Simulation summary

Compound, Space group, Case, Functional, Remark, Calculated largest gap near E_F [eV], Calculated energy gap between occupied and unoccupied states [eV], experiment
beta-NaFeO2-type ZnGeN2, -, -, HSE, -, 3.277, 3.277, "band gap 3.3 eV (orthorhombic, direct)"
monoclinic Ga2S3, -, -, HSE, -, 2.931, 2.931, band gap 2.8 eV
monoclinic GaI2, Cm, -, B1WC, -, 3.171, 3.171, -
tetragonal ordered CaSe0.5Te0.5, P4/mmm, -, r²SCAN, -, 2.153, 2.153, -
monoclinic MgZn3Sn2SO7, Cm, close pair, DD-RSH-CAM, "doubtful: the cells may differ in a second way, such as a distortion that only some of them made, so their differences needn't come from the stated change", 3.660, 3.660, -
Ga3AlNP3, P3m1, "neutral Ga-on-Al antisite, 32-atom cell", HSE, -, 0.255, 0.255, -
hexagonal MoSeTe, P6_3mc, -, r²SCAN+rVV10, -, 0.802, 0.802, -
tetragonal CdIn2O4, I4_1/amd, "Be atom occupying an In lattice site, 1 in 8", GGA-PBEsol, -, 0.943, 0.000, -